Task: estimate the r2SCAN result for LiGe (space group I41/amd, tetragonal).
Answer: states at the Fermi level 0.20 per eV per atom

Task: estimate the r2SCAN result for V5WMn6 (space group Cmmm).
Answer: states at the Fermi level 0.68 per eV per atom

Task: estimate the r2SCAN result for MnIr5 (space group Cm, monoclinic).
Answer: states at the Fermi level 0.95 per eV per atom

Q: What does r2SCAN give for U2Fe3Si5 (space group Ibam, orthorhombic)?
A: The states at the Fermi level is 0.58 per eV per atom.

Q: What does r2SCAN give for Pd3Pt4Sb (space group I4/mmm, tetragonal)?
A: The states at the Fermi level is 1.07 per eV per atom.

Q: What does r2SCAN give for Mn2NiRh9 (space group P4/mmm, tetragonal)?
A: The states at the Fermi level is 1.08 per eV per atom.

Q: What does r2SCAN give for ZrPd5Pt2 (space group Pbam)?
A: The states at the Fermi level is 0.70 per eV per atom.

Task: estimate the r2SCAN result for Y4In5S13 (space group Pbam, orthorhombic).
Answer: states at the Fermi level 0.15 per eV per atom

Task: estimate the r2SCAN result for YNi4Pd (space group F-43m, cubic).
Answer: states at the Fermi level 0.96 per eV per atom

Q: What does r2SCAN give for VNiRuAl (space group F-43m, cubic)?
A: The states at the Fermi level is 0.21 per eV per atom.

Q: What does r2SCAN give for Sc2PtAu (space group P4/mmm, tetragonal)?
A: The states at the Fermi level is 0.59 per eV per atom.

Task: estimate the r2SCAN result for Ca2RhGe2 (space group C2/m, monoclinic).
Answer: states at the Fermi level 0.38 per eV per atom

Q: What does r2SCAN give for NbCo2Ru (space group P4/mmm, tetragonal)?
A: The states at the Fermi level is 0.58 per eV per atom.

Task: estimate the r2SCAN result for Ca2Cu4GeSi (space group P-3m1, trigonal).
Answer: states at the Fermi level 0.30 per eV per atom

Q: What does r2SCAN give for V5CrRu2 (space group I4/mmm, tetragonal)?
A: The states at the Fermi level is 0.39 per eV per atom.

Q: What does r2SCAN give for Ti4NbRu3 (space group Pmmm, orthorhombic)?
A: The states at the Fermi level is 0.72 per eV per atom.